{"formula": "HfWZr₂Si₄", "sg": "Pmm2", "case": "in the HfWTi₂Si₄ lattice", "xc": "GGA-PBEsol", "density of states within about 0.2 eV of the Fermi energy [states/eV per atom]": 0.500}
{"formula": "Co3Ni2AgIn2", "sg": "R3m", "xc": "r2SCAN+rVV10", "density of states within about 0.2 eV of the Fermi energy [states/eV per atom]": 0.736, "spin polarization P close to the Fermi level [%]": -60.18, "maximum site-projected spin moment [Bohr magnetons]": 1.841}